DFT results

At the r2SCAN meta-GGA level, Si-site Nb in high-pressure clinoenstatite (MgO₃Si) in C2/c (substitution level 1/8) shows a net magnetic moment of the simulation cell (spin only) of 1 Bohr magnetons.
At the DFT-LDA level, At₃La in Cmcm shows a bulk modulus K of 20 GPa.
At the r2SCAN meta-GGA level, C-site Si in C₂O₄Sn in C2/c (substitution level 1/12) (remark: doubtful: it includes the strain energy of another functional's geometry) shows an energy of substitution of -1.5 eV.
According to Hartree-Fock, Br₆CsFrMn₂ in P-6m2 (remark: not the ground state) has a maximum atom-resolved spin moment of 4.801 Bohr magnetons.
At the PET-OMAD-S (machine-learned potential) level, As-site Pb in As₃Y₅ in P-31m (substitution level 1/18) shows an energy of substitution of 1.8 eV.
At the r2SCAN+rVV10 level, the (010) facet of FeO₆Ta₂ in C2/m (film thickness 7.5 Å) shows an ionization energy of 3.7 eV.
According to r2SCAN meta-GGA, Li2ClBr in P-4m2 has a unit cell dimension a of 3.996 Å and a c lattice constant of 5.616 Å.
At the HISS level, the (100) facet of AuZr₈ in I4/mmm (film thickness 9.6 Å) shows a calculated bandgap of 0.0 eV.